{"formula": "ReNi2", "sg": "Immm", "xc": "r2SCAN", "volume per atom [A^3/atom]": 12}